Si: the Si(001) surface with 2 Cl and 1 Si added, structure 2c337a / PBEsol / energy relative to the initial configuration: 0.44 eV
HfO2: monoclinic HfO2 with 2 Al added, and 2 Hf and 1 O removed, structure 0f2a97 / PBEsol / energy relative to the initial configuration: -0.43 eV
SiO2: α-quartz with 1 Al, 1 C and 3 H added, and 2 Si removed, in charge state −1, structure d93e94 / PBEsol / energy relative to the initial configuration: 1.32 eV
SiC: 4H-SiC with 3 O added and 1 C removed, in charge state +2, structure 1f12c7 / PBEsol / energy relative to the initial configuration: -1.88 eV